Simulation summary

Calculations on Y$_2$SiO$_5$ (yttrium monosilicate) (P2$_1$/c, #14) (at 600 K) with r2SCAN yield a frequency at 50% cumulative lattice thermal conductivity for 100 nm grains of 81 cm^-1 and a frequency at 90% cumulative lattice thermal conductivity for 100 nm grains of 426 cm^-1.
Calculations on CaSnRuO$_6$ (P$\bar{3}$1c, #163) (at 300 K) with r2SCAN yield a frequency at 50% cumulative lattice thermal conductivity for 100 nm grains of 65 cm^-1 and a frequency at 90% cumulative lattice thermal conductivity for 100 nm grains of 178 cm^-1.
Calculations on orthorhombic silicon diarsenide (at 300 K) with r2SCAN+rVV10 yield a frequency at 50% cumulative lattice thermal conductivity for 100 nm grains of 76 cm^-1 and a frequency at 90% cumulative lattice thermal conductivity for 100 nm grains of 139 cm^-1.
Calculations on V$_2$O$_2$(CN$_2$) (P$\bar{3}$m1, #164) (at 300 K) with r2SCAN yield a frequency at 50% cumulative lattice thermal conductivity for 100 nm grains of 157 cm^-1 and a frequency at 90% cumulative lattice thermal conductivity for 100 nm grains of 294 cm^-1.
With r2SCAN, we obtain for GdCu$_2$O$_4$ (C2/c, #15) (at 600 K) a frequency at 50% cumulative lattice thermal conductivity for 100 nm grains of 75 cm^-1 and a frequency at 90% cumulative lattice thermal conductivity for 100 nm grains of 237 cm^-1.
With r2SCAN+rVV10, we obtain for BiIn$_2$Se$_4$I (Pnma, #62) (at 300 K) a frequency at 50% cumulative lattice thermal conductivity for 100 nm grains of 29 cm^-1 and a frequency at 90% cumulative lattice thermal conductivity for 100 nm grains of 73 cm^-1.
With r2SCAN, we obtain for Sc$_2$WO$_6$ (P4$_2$/mnm, #136) (at 300 K) a frequency at 50% cumulative lattice thermal conductivity for 100 nm grains of 94 cm^-1 and a frequency at 90% cumulative lattice thermal conductivity for 100 nm grains of 265 cm^-1.
Calculations on Ba$_2$SiN$_2$ (Cmce, #64) (at 300 K) with r2SCAN yield a frequency at 50% cumulative lattice thermal conductivity for 100 nm grains of 48 cm^-1 and a frequency at 90% cumulative lattice thermal conductivity for 100 nm grains of 223 cm^-1.
Calculations on SrEr$_2$O$_4$ (Pnma, #62) (at 300 K) with r2SCAN yield a frequency at 50% cumulative lattice thermal conductivity for 100 nm grains of 83 cm^-1 and a frequency at 90% cumulative lattice thermal conductivity for 100 nm grains of 163 cm^-1.
Calculations on TiCl$_3$ (titanium(III) chloride) (C2/c, #15) (at 300 K) with r2SCAN+U+rVV10 yield a frequency at 50% cumulative lattice thermal conductivity for 100 nm grains of 57 cm^-1 and a frequency at 90% cumulative lattice thermal conductivity for 100 nm grains of 143 cm^-1.
Calculations on YAuTe$_2$ (R3m, #160) (at 300 K) with r2SCAN+rVV10 yield a frequency at 50% cumulative lattice thermal conductivity for 100 nm grains of 26 cm^-1 and a frequency at 90% cumulative lattice thermal conductivity for 100 nm grains of 78 cm^-1.
With r2SCAN+U, we obtain for V$_3$Si$_2$O$_8$ (Pc, #7) (at 600 K) a frequency at 50% cumulative lattice thermal conductivity for 100 nm grains of 105 cm^-1 and a frequency at 90% cumulative lattice thermal conductivity for 100 nm grains of 249 cm^-1.
Calculations on SrTb$_2$O$_4$ (Pnma, #62) (at 300 K) with r2SCAN yield a frequency at 50% cumulative lattice thermal conductivity for 100 nm grains of 80 cm^-1 and a frequency at 90% cumulative lattice thermal conductivity for 100 nm grains of 163 cm^-1.
Calculations on InSiTe3 (C2/m) (at 300 K) with r2SCAN+rVV10 yield a frequency at 50% cumulative lattice thermal conductivity for 100 nm grains of 35 cm^-1 and a frequency at 90% cumulative lattice thermal conductivity for 100 nm grains of 71 cm^-1.
With r2SCAN, we obtain for NaGeO(AsO$_4$) (C2/c, #15) (at 600 K) a frequency at 50% cumulative lattice thermal conductivity for 100 nm grains of 88 cm^-1 and a frequency at 90% cumulative lattice thermal conductivity for 100 nm grains of 330 cm^-1.
With r2SCAN+rVV10, we obtain for SnSeS (P63mc) (at 600 K) a frequency at 50% cumulative lattice thermal conductivity for 100 nm grains of 64 cm^-1 and a frequency at 90% cumulative lattice thermal conductivity for 100 nm grains of 118 cm^-1.